Computed values

[r2SCAN molecular dynamics] W(110), with half a layer of O in threefold hollows (2×1), recoil ejection of W from the surface, kick along the outward normal to the W atom, which has 10 W-W and 1 W-O bonds to the surface and lies 1.20 Å below the highest atom, 1.13 nm² cell at 0 K, one trajectory after a recoil of 11.22 eV: restoring force on W at 162.68 fs = 1.25 eV/Å, restoring force on W at 210.68 fs = 0.59 eV/Å, restoring force on W at 270.68 fs = 0.24 eV/Å
[r2SCAN-D4/SMD//B3LYP-D4] F⁻-induced Si–O bond scission in the SiGe model cluster SiH(GeH3)2-OH in water, 3 additional explicit H₂O, etchant at 1 mol L⁻¹, associative reaction path (remark: this method missed its lab check; in ωB97M-V/SMD it lies below a neighboring minimum, so is no barrier from that side): free energy at 25 °C of the transition state TS2 for Si–O cleavage with 2-fold H transfer relative to the reactants at infinite separation = 78.5 kJ/mol
[r2SCAN on HSE06 geometries] C in Fd-3m, Al–vacancy pair, charge -1, spin 1, about D3d symmetry, nucleus: Al with 6 C at 2.02 Å, part of the defect, 2.02 Å from the atom with the most spin (remark: the isotropic part lacks core polarization): a_iso(²⁷Al) = -65.1 MHz, axial part b of the aluminum-27 hyperfine interaction (A∥ = A_iso + 2b) = 1.03 MHz
[r2SCAN] amorphous oxide of In and Zn in the atomic ratio 5:1, O atom (bonded to 4 In; 3.89 Å from the defect) at an O vacancy holding two H (charge 0; as two H on metals; the missing O was bonded to 3 In; nearest metals In at 1.8 Å, In at 2.3 Å, In at 2.4 Å, In at 3.1 Å and In at 3.3 Å) (remark: such values missed their lab check; a learned potential made the glass): ¹⁷O C_Q = 2.44 MHz, electric field gradient asymmetry parameter = 0.64
[r2SCAN+rVV10] antipolar Pbca Hf0.5Zr0.5O2 (100) slab in vacuum (6 cation layers), hkl for a 10.0 × 5.2 × 5.1 Å cell, Hf/Zr planes alternating, 2 × (O → 2 F) per face per 27 Å² (remark: not checked against measurements; the bare film is only metastable): reaction energy relative to the bare film per O replaced by 2 F, consuming HF and releasing H2O (negative if favorable) = -2.676 eV, shift in bulk-based ionization potential from the bare-slab value (averaged over both surfaces) = 0.13 eV
[HSE06] diamond cubic Si in Fd-3m, Se on Si's site next to interstitial Ni, charge +1, spin 1/2, about Cs symmetry, nucleus: Se with 1 Ni at 2.43 Å and 4 Si at 2.46 to 2.68 Å, part of the defect, 2.49 Å from the atom with the most spin (remark: probably depends on the cell's size): Voronoi spin population of the atom = 0.046 electrons, l = 0 projected spin population in the atom's PAW sphere = 0.054 electrons, integrated p spin density inside the atomic PAW sphere = -0.014 electrons, d contribution to the site's PAW-sphere spin magnetisation = 0.002 electrons
[r2SCAN] amorphous oxide of Ga and Zn in the atomic ratio 2:1, Zn atom (bonded to 4 O; 3.76 Å from the defect) at an O vacancy holding one H (charge +1; as H on metal; the missing O was bonded to 3 Ga; nearest metals Ga at 1.8 Å, Ga at 1.9 Å, Ga at 2.9 Å, Ga at 3.5 Å and Zn at 3.5 Å) (remark: not checked against measurements; a learned potential made the glass; without the cell's charged background, about 0.2 eV higher per unit of positive charge; with the core hole its sign may differ): ΔEB(Zn 1s, initial state) with respect to the pristine-film Zn average = -0.25 eV, Zn 1s binding energy shift without final-state effects, relative to the same atom in the absence of the defect = 0.09 eV
[transition-state theory with Eckart tunneling on CCSD(T)//ωB97X-D3(BJ)] the gas-phase ligand exchange WH(CH3)5 + AlH3 → WH2(CH3)4 + AlH2(CH3) (remark: not checked against measurements; in ωB97M-V at 300 °C it's limited by collisions, so only an upper bound; overstated, as the saddle lies below the reactants; the pair may be trapped as a complex; its basis overbinds saddles with such heavy atoms, so the barrier is probably too low): log10 of the high-pressure-limit rate constant (cm³ molecule⁻¹ s⁻¹) at 100 °C = -9.4, log10 of the high-pressure-limit rate constant (cm³ molecule⁻¹ s⁻¹) at 200 °C = -9.3, log10 of the high-pressure-limit rate constant (cm³ molecule⁻¹ s⁻¹) at 300 °C = -9.3, log10 of the high-pressure-limit rate constant (cm³ molecule⁻¹ s⁻¹) at 400 °C = -9.2
[transition-state theory on rev-vdW-DF2//r2SCAN+rVV10] α-cristobalite SiO2(101) with 4.9 single Si-OH groups per nm², reaction O-VCl3* + H2O → O-VCl2(OH)* + HCl (co-reactant's ligand exchange; following O-H* + VCl4 → O-VCl3* + HCl; the grafted V is bonded to one O and one OH of the surface), 1.63 nm² supercell (remark: r2SCAN+rVV10 missed its lab check on barriers; the products lie above the transition state): decadic logarithm of the rate per available site in 1/s, from the gas phase over the barrier, at 1 Torr and 300 °C = 4.6, decadic logarithm of the rate per available site in 1/s, from the gas phase over the barrier, at 1 Torr and 400 °C = 4.2, log₁₀ of the first-order rate constant for reaction from the adsorbed state, in s⁻¹, at 100 °C = 5.1, log₁₀ of the first-order rate constant for reaction from the adsorbed state, in s⁻¹, at 200 °C = 6.6, log₁₀ of the first-order rate constant for reaction from the adsorbed state, in s⁻¹, at 300 °C = 7.6, log₁₀ of the first-order rate constant for reaction from the adsorbed state, in s⁻¹, at 400 °C = 8.3
[r2SCAN+rVV10//rev-vdW-DF2] Zn(C2H5)2(ads) → Zn(C2H5)(ads) + C2H5(ads) on Cl-covered Ru(0001), initial Cl coverage 5.9 atoms nm⁻², supercell area of 1.02 nm² (remark: the same calculation in rev-vdW-DF2 missed its lab check on clean surfaces' barriers; no saddle was found on the path; the clean surface's value is doubtful): peak energy shift ΔE_peak vs. the clean surface (proposed path, gas-referenced energies) = 0.27 eV
[CCSD(T) with measured sublimation enthalpies and rev-vdW-DF2's formation energy of the solid] the reaction Ti(C6H6)2(g) + 2 SiH3CH3(g) → TiSi2(s) + 2 C6H6(g) + 2 H2(g) + 2 CH4(g): 298 K reaction enthalpy = -2.43 eV
[rev-vdW-DF2] adsorbed N2O on Rh(111) with preadsorbed O at 9.9 atoms/nm², supercell area of 1.01 nm² (remark: the search may have missed a lower arrangement of the layer): net charge of the adsorbed species by Bader analysis = -0.01 e, adsorption-induced work function change = -0.06 eV, wavenumber of the stiffest harmonic adsorbate mode = 2257 cm⁻¹
[PBEsol ΔSCF on r2SCAN+rVV10 geometries] adsorbate-free Cu (111) facet, surface Cu atom (bonded to H and 9 Cu, and to Si of the adsorbate; 0.1 Å above the adsorbate-free surface's top heavy atom; one of 2 alike) beside intact adsorbed SiH2(NHtBu)2, adsorbate coverage of 0.67 per nm² (remark: its lab check passed, but had no case like this): BE(Cu 2p3/2) relative to the Fermi edge with single-line experimental calibration = 933.29 eV, Cu 2p3/2 binding energy shift relative to the substrate peak = 0.48 eV
[rev-vdW-DF2] adsorbate-free α-Al2O3(0001), band of the rock of CH3 bonded to Si (mixed with the antisymmetric Si-C stretch of CH3 bonded to Si; the 2nd highest in wavenumber of 4 such; one mode per cell) at the reacting site after the step SiMe3Cl → SiMe3* + Cl*, 1.4 nm² surface cell (remark: not checked against measurements; other bonds also changed, which the equation doesn't show; the product may have lower forms): IR intensity per cell from the dynamic dipole normal to the surface = 0.5 km/mol
[r2SCAN] amorphous In-Ga-Zn oxide (In:Ga:Zn = 1:4:1), O atom (bonded to 1 In and 2 Ga; 3.72 Å from the defect) at interstitial H (charge +1; as a hydroxyl; nearest metals Ga at 2.4 Å, Zn at 2.5 Å, In at 2.6 Å, In at 2.8 Å and Zn at 3.4 Å) (remark: not checked against measurements; a learned potential made the glass; without the cell's charged background, about 0.2 eV higher per unit of positive charge; with the core hole its sign may differ): ΔEB(O 1s, initial state) with respect to the pristine-film O average = -0.17 eV, O 1s binding energy shift without final-state effects, relative to the same atom in the absence of the defect = 0.18 eV
[rev-vdW-DF2] reaction CCHCHCCHC* → CHCCHCHC* + C* on Mo/Si-terminated tetragonal MoSi2(110) (remark: this method missed its lab check): Ea from the adsorbed reactant = 1.75 eV